r2SCAN+rVV10//rev-vdW-DF2 gives the reaction cyclo[C(CHC)CH(O)CHCCHCH]* → cyclo[C(CHC)CH(O)CHCCCH]* + H* on Ru(10-11) (remark: not checked against measurements) a reaction energy with each species adsorbed separately of -0.04 eV.